DFT results

Task: estimate the r²SCAN+rVV10 result for cubic CaIn (space group Pm-3m).
Answer: energy of formation -0.6 eV/atom